Si-doped InAlP2 (P-4m2, 3.12% of Al sites substituted, 3.4×10²⁰ cm⁻³) (ordered alloy, periodic array of neutral dopants, at the undoped r2SCAN lattice, no spin-orbit coupling) was studied in r²SCAN (remark: the same calculation in HSE06 missed its lab check; the sampled k-points may miss some valleys), where its optical effective mass (undoped host with as many electrons in jellium) equals 0.427 m_e and its unscreened plasma energy (undoped host with as many electrons in jellium) equals 1.05 eV.

hexagonal 2H-MoSe2 (P63/mmc) with Mo sites 4.17% occupied by V (6.7×10²⁰ dopants/cm³) (bulk layered crystal, periodic array of neutral dopants, at the undoped r2SCAN+rVV10 lattice, no spin-orbit coupling) was studied in LAK on r2SCAN+rVV10 geometries (remark: the same calculation in HSE06 missed its lab check), where its optical effective mass (undoped host with as many holes in rigid bands) equals 0.992 m_e and its unscreened plasma energy (undoped host with as many holes in rigid bands) equals 0.967 eV.

cubic SrTiO3 (Pm-3m) with La on 12.5% of the Sr sites (2.1×10²¹ cm⁻³) (periodic array of neutral dopants, at the undoped r2SCAN lattice, no spin-orbit coupling) was studied in r²SCAN (remark: the same calculation in HSE06 missed its lab check; forms that distort the whole host were lower), where its optical effective mass (undoped host with as many electrons in rigid bands) equals 0.783 m_e and its unscreened plasma energy (undoped host with as many electrons in rigid bands) equals 1.92 eV.

Within TASK on r2SCAN geometries, bulk BAs (F-43m) in which 1.56% of the arsenic sites are occupied by tellurium (impurity density 5.7×10²⁰ cm⁻³) (periodic array of neutral dopants, at the undoped r2SCAN lattice, no spin-orbit coupling) (remark: the same calculation in HSE06 missed its lab check) is found to have an optical effective mass (undoped host with as many electrons in rigid bands) of 0.312 m_e and a unscreened plasma energy (undoped host with as many electrons in rigid bands) of 1.59 eV.